Simulation summary

a-InGaZnO (In:Ga:Zn = 3:1:1), Zn atom (bonded to 4 O; 2.77 Å from the defect) at an O vacancy with one H 4.0 Å away (charge -1; as H on metal; the missing O was bonded to 2 In and 2 Zn; the metals nearest to the vacant site are Ga at 1.6 Å, In at 1.6 Å, Zn at 2.1 Å, Ga at 3.2 Å and Zn at 3.4 Å) by HSE06 on r2SCAN geometries (remark: such values missed their lab check; a learned potential made the glass; it may ionize in a larger cell; metals trap two of the electrons, and in HSE06 such forms are almost never as stable as charge +1) => quadrupole coupling C_Q of ⁶⁷Zn 31.6 MHz
adlayer of NO on the Al-terminated (10-11) surface of Ni2Al3, simulation cell of 1.21 nm² in the surface plane by rev-vdW-DF2 (remark: not checked against measurements; at best metastable in rev-vdW-DF2; lies above a mixture of thinner and denser layers in rev-vdW-DF2) => mean adsorption energy per adsorbate (negative if bound) (8.3 per nm²) -3.66 eV
a-InGaZnO (In:Ga:Zn = 1:4:1), In atom (bonded to 6 O at 2.08 to 2.39 Å), sample 8, generated by quenching, no defect introduced by DFT (r2SCAN) (remark: such values missed their lab check, which had only other elements; a learned potential made the glass; the sign means little, as η is near 1) => quadrupole coupling C_Q of ¹¹⁵In -182 MHz, field-gradient asymmetry η 0.99
amorphous gallium zinc oxide with an atomic Ga:Zn ratio of 1:5, O atom (bonded to 1 Ga and 2 Zn; 2.95 Å from the defect) at an O vacancy holding two H (charge +2; as one H on metal and a hydroxyl; the missing O was bonded to 4 Zn; nearest metals Zn at 1.9 Å, Zn at 2.0 Å, Zn at 2.4 Å, Zn at 2.7 Å and Zn at 3.5 Å) by DFT (r2SCAN) (remark: such values missed their lab check; a learned potential made the glass) => quadrupole coupling C_Q of ¹⁷O 5.64 MHz, field-gradient asymmetry η 0.35
6-atom Mn cluster on clean beta-phase Mo2N(001), adsorbed without reacting with the surface by DFT (PBEsol) (remark: the same calculation in r2SCAN+rVV10 missed its lab check; rests on an intact structure that is metastable against reacting with the surface) => energy of the heaped or upright form less the flat-lying form 0.49 eV
ZrSi2 in Cmcm, dissolved Au, rich limits set by the pure elements or spontaneous vacancies, ignoring other compounds by optB86b-vdW on r2SCAN geometries (remark: the same calculation in r2SCAN missed its lab check) => equilibrium activation energy of diffusion by Zr vacancies, from its most stable site (Zr-rich) 11.94 eV, equilibrium activation energy of diffusion by Si vacancies, from its most stable site (Zr-rich) 1.48 eV, equilibrium activation energy of diffusion by Zr vacancies, from its most stable site (Si-rich) 6.92 eV, equilibrium activation energy of diffusion by Si vacancies, from its most stable site (Si-rich) 2.48 eV
tetragonal polymorph of Hf0.75Zr0.25O2 (P42/nmc) with silicon replacing 3.12% of the host cations, 0 GPa, Hf23Zr8SiO64 quasirandom supercell, single configuration by r2SCAN+rVV10 (remark: this method missed its lab check; the tetragonal cell is distorted, and is tetragonal only on average; functionals disagree widely; the atoms moved further after the cell was relaxed, which leaves some stress) => mean static permittivity (at fixed strain) 39.1, lowest principal static permittivity (at fixed strain) 18.7, middle principal static permittivity (at fixed strain) 43.1, highest principal static permittivity (at fixed strain) 55.6
3C-carborundum, N interstitial defect, total magnetization (μB): 1 for q = 0, 0 for q = -1 by hybrid DFT (HSE06) => transition level above valence band (0/-1) 2.18 eV, transition level below conduction band (0/-1) 0.05 eV
interstitial nitrogen impurity just beneath the (111) face of molybdenum, least strongly bound atom of the N adlayer (5.8 nm⁻², 3 per cell), lowest-energy site at a depth of up to 2.15 Å, other adatoms remaining on the surface by rev-vdW-DF2 => largest displacement of a host atom (in the cell, from all its N atoms together) 0.76 Å, strain energy of the host lattice (in the cell, from all its N atoms together) 2.30 eV
titanium disilicide (TiSi2) in Fddd, freestanding 2.03-nm-diameter nanowire oriented along the [100] direction, bulk lattice parameters ordered a < b < c, periodic unit Ti37Si74 with 111 atoms by DFT (r2SCAN) => share of the bulk's bonds lost in the ideal cut (bonds of up to 3.06 Å) 12 %, share of undercoordinated atoms in the ideal cut 41 %
amorphous In-Ga oxide (In:Ga = 1:2), O atom (bonded to 3 Ga; 3.79 Å from the defect) at an O vacancy holding one H (charge +1; as H on metal; the missing O was bonded to 3 Ga; nearest metals Ga at 1.6 Å, Ga at 2.8 Å, Ga at 2.9 Å, In at 3.1 Å and Ga at 3.5 Å) by DFT (r2SCAN) (remark: not checked against measurements; a learned potential made the glass; without the cell's charged background, about 0.2 eV higher per unit of positive charge; with the core hole its sign may differ) => initial-state O 1s binding-energy shift (relative to its element's mean in the defect-free film) 0.65 eV, initial-state O 1s binding-energy shift (relative to the same atom without the defect) 0.47 eV
atomic H on Si-terminated tetragonal MoSi2(112) with 4.0 PF3 per nm² preadsorbed, simulation cell of 1.24 nm² in the surface plane by rev-vdW-DF2 (remark: the surface itself rearranges; the layer rearranges into a lower form than its reference; an adsorbed state may be short-lived; the layer has a lower arrangement that the search missed; the search may have missed a lower arrangement of the layer) => net Bader charge on the adsorbate -0.61 e, work function change on adsorption 0.08 eV, highest harmonic wavenumber of the adsorbate 2013 cm-1
LaAlO3 glass, reaction Al-O + H2 → Al-H + H-O of one molecule with one Al-O bond, single site picked for low TS energy, d(Al–O) = 1.78 Å, attacked Al coordination 4 O, leaving O coordination 3 Al + 1 La, angles to the bond at that O = 91°, 92°, 175° by r2SCAN+rVV10 (remark: a learned potential made the glass; the attacked bond doesn't fully break) => calculated gap of the cell at Γ (at the transition state) 4.22 eV, calculated gap of the cell at Γ (in the product) 4.20 eV
dizinc stannate (Zn2SnO4) in P4122, F interstitial defect by hybrid DFT (HSE06) (remark: the guest may have taken a host atom's site) => distance from the F atom to its nearest neighbour, Sn (charge +2) 2.12 Å, distance from the F atom to its nearest neighbour, Zn (charge +1) 2.13 Å
Si(110), with one H on each top Si atom, etch step (*Si)(*SiH)2Si(CH3) + HCl(g) → (*Si)(*SiH)SiCl(CH3) + *SiH2 (HCl breaking the Si-Si chain bond), 1.25 nm² cell by HSE06-D3(BJ)//r2SCAN+rVV10 (remark: its k-points omit Γ, so the gap may be too wide) => calculated gap of the thin slab with its surface states (before the step) 2.51 eV, highest occupied level of the slab (before the step, relative to vacuum) -5.43 eV, lowest unoccupied level of the slab (before the step, relative to vacuum) -2.92 eV, calculated gap of the thin slab with its surface states (at the transition state) 2.41 eV, calculated gap of the thin slab with its surface states (with the products adsorbed) 2.27 eV
a shorted capacitor of tetragonal (P4mm) PbTiO3 (001) between Al(001) electrodes, 16 cation planes thick, ending in TiO2 below and PbO above, fcc Al strained to fit the film, abrupt single-domain model by LDA on r2SCAN+rVV10 geometries (remark: not checked against measurements; an electrode reconstructed) => energy difference between the polarities (polarized up minus down) 0.19 J/m²